Relaxed structures from a DFT study of atomic I adsorbed on Ru(0001) precovered with 3.1 Me-amd per nm²

They can include metastable forms and reference structures, such as a clean host or a free molecule. Learned potentials proposed many of the starting structures, and made any amorphous part.

A slab (C20H45IN10Ru100), relaxed in rev-vdW-DF2 with the first 50 atoms held:
176
Lattice="13.5531 0 0 -6.7765 11.7373 0 0 0 25" pbc="T T F"
Ru 0 1.565 6
Ru 2.711 1.565 6
Ru 5.421 1.565 6
Ru 8.132 1.565 6
Ru 10.842 1.565 6
Ru -1.355 3.912 6
Ru 1.355 3.912 6
Ru 4.066 3.912 6
Ru 6.777 3.912 6
Ru 9.487 3.912 6
Ru -2.711 6.26 6
Ru 0 6.26 6
Ru 2.711 6.26 6
Ru 5.421 6.26 6
Ru 8.132 6.26 6
Ru -4.066 8.607 6
Ru -1.355 8.607 6
Ru 1.355 8.607 6
Ru 4.066 8.607 6
Ru 6.776 8.607 6
Ru -5.421 10.955 6
Ru -2.711 10.955 6
Ru 0 10.955 6
Ru 2.711 10.955 6
Ru 5.421 10.955 6
Ru 1.355 0.782 8.138
Ru 4.066 0.782 8.138
Ru 6.777 0.782 8.138
Ru 9.487 0.782 8.138
Ru 12.198 0.782 8.138
Ru 0 3.13 8.138
Ru 2.711 3.13 8.138
Ru 5.421 3.13 8.138
Ru 8.132 3.13 8.138
Ru 10.843 3.13 8.138
Ru -1.355 5.477 8.138
Ru 1.355 5.477 8.138
Ru 4.066 5.477 8.138
Ru 6.777 5.477 8.138
Ru 9.487 5.477 8.138
Ru -2.711 7.825 8.138
Ru 0 7.825 8.138
Ru 2.711 7.825 8.138
Ru 5.421 7.825 8.138
Ru 8.132 7.825 8.138
Ru -4.066 10.172 8.138
Ru -1.355 10.172 8.138
Ru 1.355 10.172 8.138
Ru 4.066 10.172 8.138
Ru 6.777 10.172 8.138
Ru -0.005 1.572 10.275
Ru 2.714 1.561 10.257
Ru 5.427 1.565 10.262
Ru 8.152 1.563 10.279
Ru 10.841 1.563 10.275
Ru -1.349 3.91 10.284
Ru 1.347 3.914 10.292
Ru 4.068 3.912 10.262
Ru 6.787 3.917 10.275
Ru 9.492 3.91 10.264
Ru -2.709 6.265 10.274
Ru 0.002 6.272 10.295
Ru 2.704 6.261 10.28
Ru 5.423 6.263 10.291
Ru 8.126 6.26 10.264
Ru -4.061 8.607 10.277
Ru -1.35 8.616 10.304
Ru 1.361 8.592 10.28
Ru 4.069 8.6 10.279
Ru 6.772 8.596 10.265
Ru -2.71 10.949 10.276
Ru -0.003 10.946 10.266
Ru -5.424 10.951 10.26
Ru 2.71 10.964 10.285
Ru 5.413 10.954 10.259
Ru 4.095 0.747 12.346
Ru 12.234 0.746 12.311
Ru 1.344 0.766 12.29
Ru 6.826 0.798 12.298
Ru 2.729 3.104 12.321
Ru 5.457 3.113 12.32
Ru 8.132 3.142 12.311
Ru -1.382 5.485 12.313
Ru 4.056 5.46 12.333
Ru 9.48 5.484 12.29
Ru 2.725 7.838 12.32
Ru 8.149 7.819 12.3
Ru 1.387 10.171 12.313
Ru 4.07 10.158 12.315
Ru 6.746 10.192 12.295
Ru 9.525 0.795 12.437
Ru 0.025 3.124 12.398
Ru 10.841 3.137 12.379
Ru 1.336 5.473 12.403
Ru 6.806 5.491 12.397
Ru -2.709 7.801 12.401
Ru 5.443 7.822 12.424
Ru -0.012 7.881 12.411
Ru -4.11 10.189 12.371
Ru -1.413 10.229 12.373
N -2.077 11.489 14.256
H 6.698 0.477 14.397
N -0.296 8.361 14.443
H 0.798 10.144 14.381
N -4.175 10.508 14.446
N 9.871 0.951 14.516
N 10.705 3.114 14.457
N 0.278 3.167 14.48
N 1.232 5.286 14.503
N 6.835 5.665 14.491
N 5.587 7.629 14.521
N -2.527 7.73 14.504
H -0.672 1.303 14.639
I 4.113 3.721 14.585
H 8.23 4.112 14.595
H -1.808 4.933 14.575
H 2.205 7.116 14.584
H 8.994 7.251 14.679
H 7.666 9.344 14.699
H 4.888 9.584 14.696
H 2.917 10.632 14.743
C 5.779 0.385 15.023
C -3.199 11.193 15.002
C 10.194 2.09 15.141
C 0.824 4.19 15.149
C -1.404 8.055 15.138
C 0.664 9.254 15.052
H -6.116 11.049 15.128
C -2.457 4.296 15.202
C 6.169 6.61 15.165
H 1.66 8.816 15.192
C -5.403 10.209 15.179
C -0.048 1.976 15.25
C 7.525 4.639 15.262
C 1.879 6.33 15.283
C -3.7 7.48 15.331
C 4.993 8.689 15.328
H 5.528 1.4 15.367
C 2.878 11.53 15.372
H 0.867 1.419 15.527
H 10.22 4.896 15.485
H 6.833 3.875 15.668
H 3.984 8.422 15.698
H 2.793 5.971 15.791
H -3.95 8.357 15.946
H -0.698 11.511 15.892
H 1.894 11.549 15.878
H -3.57 6.629 16.02
H 1.203 6.785 16.026
H 0.325 9.678 16.011
H -1.891 4.051 16.118
H 8.107 5.063 16.1
H 3.661 11.436 16.148
H -0.604 2.2 16.178
H 5.62 8.968 16.195
H -5.227 9.952 16.238
H 3.686 1.077 16.4
C -3.294 11.731 16.41
C 9.965 2.21 16.635
C 0.996 4.068 16.65
C 6.067 6.519 16.675
C -1.383 8.052 16.654
H -4.286 11.579 16.844
H 9.109 1.599 16.947
H 1.508 3.127 16.9
H 9.761 3.248 16.922
H 6.079 5.474 17.006
H 5.137 6.973 17.036
H -1.837 7.122 17.028
H 1.578 4.889 17.073
H -0.364 8.106 17.051
H -1.968 8.884 17.081
H -2.549 11.27 17.077
H 10.84 1.87 17.216
H 0.019 4.051 17.162
H 6.907 7.038 17.172

A slab (C20H45IN10Ru100), relaxed in rev-vdW-DF2 with the first 50 atoms held:
176
Lattice="13.5531 0 0 -6.7765 11.7373 0 0 0 25" pbc="T T F"
Ru 0 1.565 6
Ru 2.711 1.565 6
Ru 5.421 1.565 6
Ru 8.132 1.565 6
Ru 10.842 1.565 6
Ru -1.355 3.912 6
Ru 1.355 3.912 6
Ru 4.066 3.912 6
Ru 6.777 3.912 6
Ru 9.487 3.912 6
Ru -2.711 6.26 6
Ru 0 6.26 6
Ru 2.711 6.26 6
Ru 5.421 6.26 6
Ru 8.132 6.26 6
Ru -4.066 8.607 6
Ru -1.355 8.607 6
Ru 1.355 8.607 6
Ru 4.066 8.607 6
Ru 6.776 8.607 6
Ru -5.421 10.955 6
Ru -2.711 10.955 6
Ru 0 10.955 6
Ru 2.711 10.955 6
Ru 5.421 10.955 6
Ru 1.355 0.782 8.138
Ru 4.066 0.782 8.138
Ru 6.777 0.782 8.138
Ru 9.487 0.782 8.138
Ru 12.198 0.782 8.138
Ru 0 3.13 8.138
Ru 2.711 3.13 8.138
Ru 5.421 3.13 8.138
Ru 8.132 3.13 8.138
Ru 10.843 3.13 8.138
Ru -1.355 5.477 8.138
Ru 1.355 5.477 8.138
Ru 4.066 5.477 8.138
Ru 6.777 5.477 8.138
Ru 9.487 5.477 8.138
Ru -2.711 7.825 8.138
Ru 0 7.825 8.138
Ru 2.711 7.825 8.138
Ru 5.421 7.825 8.138
Ru 8.132 7.825 8.138
Ru -4.066 10.172 8.138
Ru -1.355 10.172 8.138
Ru 1.355 10.172 8.138
Ru 4.066 10.172 8.138
Ru 6.777 10.172 8.138
Ru 0.003 1.568 10.268
Ru 2.709 1.566 10.27
Ru 5.419 1.564 10.263
Ru 8.136 1.575 10.286
Ru 10.837 1.572 10.289
Ru -1.367 3.912 10.278
Ru 1.351 3.902 10.265
Ru 4.06 3.917 10.273
Ru 6.774 3.917 10.278
Ru 9.493 3.894 10.276
Ru 5.423 6.249 10.275
Ru -2.702 6.266 10.264
Ru -0.002 6.274 10.272
Ru 2.715 6.272 10.261
Ru 8.121 6.267 10.264
Ru -4.058 8.613 10.281
Ru -1.352 8.607 10.274
Ru 1.348 8.607 10.294
Ru 4.059 8.598 10.282
Ru 6.785 8.61 10.261
Ru -5.411 10.956 10.289
Ru -2.718 10.954 10.276
Ru 0.003 10.958 10.266
Ru 2.704 10.956 10.285
Ru 5.418 10.952 10.266
Ru 4.072 0.813 12.294
Ru 6.773 0.798 12.299
Ru 12.212 0.774 12.319
Ru 2.688 3.144 12.304
Ru 0.012 3.155 12.305
Ru 1.327 5.441 12.294
Ru -1.353 5.464 12.309
Ru 9.528 5.512 12.294
Ru -2.726 7.814 12.319
Ru 8.154 7.806 12.301
Ru 1.362 10.181 12.317
Ru 4.047 10.159 12.337
Ru 6.768 10.166 12.322
Ru 1.391 0.793 12.407
Ru 9.462 0.796 12.393
Ru 5.398 3.128 12.385
Ru 10.85 3.103 12.424
Ru 8.071 3.167 12.366
Ru 6.819 5.445 12.362
Ru 3.992 5.503 12.362
Ru -0.057 7.841 12.417
Ru 2.727 7.791 12.39
Ru 5.465 7.79 12.359
Ru -4.077 10.175 12.403
Ru -1.329 10.193 12.376
N 7.521 4.368 14.237
N 3.371 6.635 14.238
H 9.542 5.061 14.307
H 1.512 5.595 14.364
N 5.489 7.535 14.437
N 1.624 0.675 14.503
N 9.402 0.968 14.491
N 10.869 2.773 14.516
N 5.482 3.292 14.471
N -0.534 7.964 14.486
N -4.292 10.249 14.502
N -1.036 10.219 14.451
H -0.686 5.897 14.633
H 7.549 7.72 14.578
I 5.383 10.95 14.577
H 1.468 10.964 14.586
H 3.694 2.251 14.679
H 1.122 2.697 14.664
H -0.973 3.938 14.693
H -3.292 8.418 14.653
H 4.445 0.063 14.807
H 6.151 0.536 14.772
C 6.502 3.902 15.034
C 8.659 4.923 14.976
C 2.233 6.142 15.011
C 4.383 7.138 15.019
C -0.673 9.14 15.132
C -1.32 11.478 15.108
C 10.107 1.883 15.162
C 6.666 7.789 15.242
C -4.777 11.309 15.161
C 1.152 1.799 15.303
C 4.378 2.841 15.305
C -1.799 3.594 15.331
C -0.839 6.776 15.273
C -3.795 9.143 15.313
C 1.957 11.676 15.273
H 8.445 5.9 15.434
H 1.676 6.97 15.472
H -1.897 6.772 15.6
H 0.128 1.621 15.676
H 3.803 3.694 15.71
H 9.018 4.226 15.748
H -2.306 4.491 15.736
H 6.677 8.799 15.685
H 2.53 5.41 15.786
H -4.598 8.599 15.84
H 7.951 0.349 15.936
H 2.669 11.095 15.89
H 6.784 7.043 16.046
H 4.712 2.208 16.147
H -3.073 9.482 16.073
H 1.808 2.02 16.165
H -1.359 3.038 16.175
H -0.211 6.642 16.175
H -1.295 11.429 16.211
C 6.566 4.068 16.534
C 4.202 7.249 16.514
C -0.401 9.184 16.623
C 10.066 1.878 16.679
H 3.227 7.705 16.739
C -4.894 11.267 16.672
H 7.122 4.965 16.828
H 0.373 8.45 16.884
H -0.04 10.17 16.937
H 1.021 0.111 17.02
H 9.081 1.563 17.044
H 7.075 3.203 16.997
H 5.563 4.128 16.97
H 4.221 6.266 17.013
H 4.977 7.879 16.962
H -5.015 10.241 17.036
H 10.805 1.166 17.087
H 10.283 2.865 17.102
H -1.295 8.943 17.223
H -3.991 11.685 17.154

A slab (C20H45IN10Ru100), relaxed in rev-vdW-DF2 with the first 50 atoms held:
176
Lattice="13.5531 0 0 -6.7765 11.7373 0 0 0 25" pbc="T T F"
Ru 0 1.565 6
Ru 2.711 1.565 6
Ru 5.421 1.565 6
Ru 8.132 1.565 6
Ru 10.842 1.565 6
Ru -1.355 3.912 6
Ru 1.355 3.912 6
Ru 4.066 3.912 6
Ru 6.777 3.912 6
Ru 9.487 3.912 6
Ru -2.711 6.26 6
Ru 0 6.26 6
Ru 2.711 6.26 6
Ru 5.421 6.26 6
Ru 8.132 6.26 6
Ru -4.066 8.607 6
Ru -1.355 8.607 6
Ru 1.355 8.607 6
Ru 4.066 8.607 6
Ru 6.776 8.607 6
Ru -5.421 10.955 6
Ru -2.711 10.955 6
Ru 0 10.955 6
Ru 2.711 10.955 6
Ru 5.421 10.955 6
Ru 1.355 0.782 8.138
Ru 4.066 0.782 8.138
Ru 6.777 0.782 8.138
Ru 9.487 0.782 8.138
Ru 12.198 0.782 8.138
Ru 0 3.13 8.138
Ru 2.711 3.13 8.138
Ru 5.421 3.13 8.138
Ru 8.132 3.13 8.138
Ru 10.843 3.13 8.138
Ru -1.355 5.477 8.138
Ru 1.355 5.477 8.138
Ru 4.066 5.477 8.138
Ru 6.777 5.477 8.138
Ru 9.487 5.477 8.138
Ru -2.711 7.825 8.138
Ru 0 7.825 8.138
Ru 2.711 7.825 8.138
Ru 5.421 7.825 8.138
Ru 8.132 7.825 8.138
Ru -4.066 10.172 8.138
Ru -1.355 10.172 8.138
Ru 1.355 10.172 8.138
Ru 4.066 10.172 8.138
Ru 6.777 10.172 8.138
Ru 0.004 1.568 10.295
Ru 2.715 1.554 10.274
Ru 5.436 1.561 10.277
Ru 8.147 1.557 10.282
Ru 10.845 1.563 10.281
Ru -1.348 3.91 10.28
Ru 1.347 3.909 10.289
Ru 4.066 3.908 10.263
Ru 6.782 3.915 10.281
Ru 9.488 3.91 10.26
Ru -2.711 6.257 10.262
Ru 0.001 6.268 10.29
Ru 2.705 6.266 10.268
Ru 5.427 6.264 10.286
Ru 8.126 6.261 10.262
Ru -4.063 8.61 10.273
Ru -1.35 8.609 10.272
Ru 1.361 8.591 10.268
Ru 4.069 8.602 10.276
Ru 6.77 8.592 10.265
Ru -2.702 10.945 10.282
Ru -5.409 10.957 10.266
Ru -0.012 10.969 10.259
Ru 2.72 10.966 10.281
Ru 5.41 10.964 10.258
Ru 6.811 0.794 12.322
Ru 12.214 0.758 12.319
Ru 2.727 3.115 12.319
Ru 5.449 3.117 12.336
Ru 8.128 3.128 12.31
Ru -1.377 5.504 12.309
Ru 4.05 5.474 12.319
Ru 9.477 5.49 12.284
Ru 2.717 7.845 12.315
Ru 8.151 7.821 12.296
Ru 1.391 10.187 12.29
Ru 4.068 10.159 12.313
Ru 6.74 10.177 12.285
Ru 1.37 0.709 12.368
Ru 4.122 0.744 12.386
Ru 9.53 0.798 12.447
Ru 0.02 3.142 12.397
Ru 10.836 3.15 12.377
Ru 1.335 5.487 12.386
Ru 6.806 5.492 12.396
Ru -2.739 7.822 12.387
Ru 5.436 7.814 12.417
Ru -0.023 7.872 12.37
Ru -1.326 10.127 12.359
Ru -4.11 10.195 12.351
N -0.628 9.04 14.241
N -4.76 11.217 14.241
H 7.174 9.831 14.269
H 0.932 10.463 14.282
N 4.093 0.484 14.49
N 9.92 0.975 14.528
N 10.676 3.167 14.454
N 0.241 3.256 14.48
N 1.136 5.396 14.476
N 6.835 5.671 14.492
N 5.574 7.625 14.515
N -2.67 7.973 14.482
I 4.046 3.914 14.563
H 8.195 4.088 14.596
H -1.839 4.989 14.557
H 1.819 7.356 14.553
H 6.121 0.949 14.724
H -0.714 1.404 14.651
H 8.917 7.299 14.711
H 4.818 9.557 14.682
H 2.994 10.654 14.785
C -5.863 10.556 14.947
C -1.594 8.48 15.042
C 0.445 9.723 14.959
C -3.768 11.727 15.046
C 10.195 2.135 15.145
C 0.758 4.298 15.138
C -2.529 4.379 15.172
C 1.658 6.512 15.246
C 6.163 6.614 15.163
C -0.11 2.088 15.27
C 7.501 4.629 15.263
C -3.792 7.621 15.341
C 4.946 8.667 15.317
H 6.934 11.253 15.34
C 5.228 0.784 15.354
H 10.137 4.998 15.371
H 1.222 9.052 15.355
C 2.985 11.559 15.404
H 0.796 1.543 15.587
H 6.789 3.881 15.663
H 2.639 6.284 15.706
H 3.939 8.374 15.676
H -5.509 9.91 15.769
H 0.065 10.348 15.783
H 5.081 1.701 15.95
H -4.116 8.484 15.948
H -3.557 6.797 16.036
H 0.96 6.843 16.036
H 2.035 11.577 15.971
H -1.341 11.691 16.048
H -2.017 4.176 16.129
H 8.089 5.037 16.105
H 3.813 11.48 16.134
H -0.697 2.338 16.172
H 5.556 8.964 16.19
C -1.421 8.453 16.543
C -3.921 11.709 16.55
C 9.942 2.256 16.635
C 0.932 4.211 16.641
C 6.059 6.531 16.674
H 1.804 0.061 16.849
H -0.364 8.416 16.828
H 9.055 1.675 16.921
H 1.329 3.227 16.924
H 9.77 3.297 16.929
H 3.412 0.799 17.007
H 1.625 4.969 17.018
H 6.107 5.491 17.017
H 5.111 6.954 17.026
H -1.923 7.579 16.977
H -1.857 9.349 17.018
H -3.539 10.77 16.986
H 10.788 1.873 17.232
H -0.03 4.34 17.168
H 6.876 7.086 17.169

A slab (C20H45IN10Ru100), relaxed in rev-vdW-DF2 with the first 50 atoms held:
176
Lattice="13.5531 0 0 -6.7765 11.7373 0 0 0 25" pbc="T T F"
Ru 0 1.565 6
Ru 2.711 1.565 6
Ru 5.421 1.565 6
Ru 8.132 1.565 6
Ru 10.842 1.565 6
Ru -1.355 3.912 6
Ru 1.355 3.912 6
Ru 4.066 3.912 6
Ru 6.777 3.912 6
Ru 9.487 3.912 6
Ru -2.711 6.26 6
Ru 0 6.26 6
Ru 2.711 6.26 6
Ru 5.421 6.26 6
Ru 8.132 6.26 6
Ru -4.066 8.607 6
Ru -1.355 8.607 6
Ru 1.355 8.607 6
Ru 4.066 8.607 6
Ru 6.776 8.607 6
Ru -5.421 10.955 6
Ru -2.711 10.955 6
Ru 0 10.955 6
Ru 2.711 10.955 6
Ru 5.421 10.955 6
Ru 1.355 0.782 8.138
Ru 4.066 0.782 8.138
Ru 6.777 0.782 8.138
Ru 9.487 0.782 8.138
Ru 12.198 0.782 8.138
Ru 0 3.13 8.138
Ru 2.711 3.13 8.138
Ru 5.421 3.13 8.138
Ru 8.132 3.13 8.138
Ru 10.843 3.13 8.138
Ru -1.355 5.477 8.138
Ru 1.355 5.477 8.138
Ru 4.066 5.477 8.138
Ru 6.777 5.477 8.138
Ru 9.487 5.477 8.138
Ru -2.711 7.825 8.138
Ru 0 7.825 8.138
Ru 2.711 7.825 8.138
Ru 5.421 7.825 8.138
Ru 8.132 7.825 8.138
Ru -4.066 10.172 8.138
Ru -1.355 10.172 8.138
Ru 1.355 10.172 8.138
Ru 4.066 10.172 8.138
Ru 6.777 10.172 8.138
Ru -0.006 1.562 10.27
Ru 2.726 1.567 10.284
Ru 5.414 1.571 10.278
Ru 8.143 1.562 10.281
Ru 10.825 1.567 10.288
Ru -1.36 3.907 10.276
Ru 1.355 3.914 10.283
Ru 4.058 3.919 10.272
Ru 6.771 3.922 10.276
Ru 9.484 3.908 10.252
Ru -2.71 6.256 10.262
Ru 0.009 6.263 10.28
Ru 2.703 6.258 10.31
Ru 5.41 6.258 10.3
Ru 8.121 6.256 10.27
Ru -4.058 8.616 10.271
Ru -1.349 8.614 10.259
Ru 1.364 8.606 10.292
Ru 4.065 8.602 10.291
Ru 6.777 8.61 10.261
Ru 5.41 10.95 10.264
Ru -5.405 10.952 10.274
Ru -2.709 10.963 10.278
Ru 0.007 10.954 10.257
Ru 2.715 10.954 10.278
Ru 1.347 0.8 12.32
Ru 6.787 0.79 12.304
Ru 12.195 0.757 12.326
Ru -0.004 3.101 12.325
Ru 2.723 3.123 12.319
Ru 5.426 3.123 12.313
Ru 8.089 3.136 12.308
Ru -1.399 5.483 12.299
Ru 9.489 5.501 12.296
Ru -2.72 7.797 12.294
Ru 8.188 7.834 12.296
Ru -1.32 10.166 12.3
Ru 1.342 10.188 12.321
Ru 4.062 10.181 12.319
Ru 6.789 10.165 12.288
Ru 4.097 0.771 12.418
Ru 9.465 0.798 12.433
Ru 10.805 3.148 12.386
Ru 1.284 5.463 12.398
Ru 4.032 5.465 12.406
Ru 6.796 5.499 12.389
Ru -0.027 7.825 12.383
Ru 2.744 7.823 12.418
Ru 5.493 7.847 12.38
Ru -4.039 10.171 12.396
N -0.254 7.574 14.443
N 5.934 7.863 14.442
N 4.254 0.402 14.49
N 9.412 1.144 14.514
N 10.635 3.121 14.464
H 5.177 3.894 14.541
N 0.779 5.487 14.466
N 3.94 5.572 14.489
N 6.973 5.787 14.458
N 2.886 7.643 14.504
N -3.915 10.276 14.479
H 5.906 1.682 14.635
H 1.882 3.727 14.647
H 7.743 3.847 14.637
H -2.158 5.064 14.574
H 8.535 8.511 14.61
H -0.978 9.533 14.602
H 4.726 9.56 14.583
I -0.018 1.074 14.678
H 1.755 9.38 14.656
H 1.141 11.437 14.721
H 6.402 9.857 15.032
C 10.061 2.129 15.147
C 0.114 6.467 15.097
C 6.605 6.908 15.096
C 5.592 9.111 15.1
C -3.239 11.216 15.144
C -2.314 4.193 15.234
C 4.499 4.446 15.215
C 7.707 4.785 15.22
C 3.439 6.614 15.156
C -0.958 8.602 15.197
C 5.199 1.164 15.303
C 1.267 4.382 15.281
C 2.335 8.718 15.312
C -4.585 9.268 15.281
C 8.608 0.27 15.361
H 8.748 5.099 15.406
H -2.005 8.316 15.401
H 3.722 3.735 15.544
H 0.459 3.749 15.681
H -1.341 3.892 15.652
H 3.117 9.326 15.798
H 4.703 1.93 15.925
H -5.398 9.693 15.893
H 2.45 11.287 15.924
H 5.784 0.506 15.968
H -3.892 8.74 15.963
H 8 0.843 16.083
H 10.599 4.534 16.069
H 1.884 4.721 16.128
H 5.1 4.732 16.093
H 1.66 8.362 16.107
H 7.234 4.548 16.192
H -0.464 8.841 16.158
H 5.316 8.999 16.164
C -0.279 6.337 16.555
C 6.993 7.057 16.553
C 10.148 2.122 16.661
H -1.363 6.503 16.663
C 3.463 6.665 16.671
H 8.068 6.857 16.677
C -3.264 11.218 16.659
H 6.791 8.056 16.946
H 11.097 2.555 16.998
H -0.042 5.355 16.972
H 3.977 7.573 17.021
H -4.248 10.91 17.033
H 3.726 0.475 17.064
H 10.09 1.102 17.056
H 9.33 2.705 17.12
H 3.955 5.799 17.12
H 2.442 6.71 17.077
H -2.519 10.518 17.076
H 6.46 6.328 17.184
H 0.213 7.099 17.18
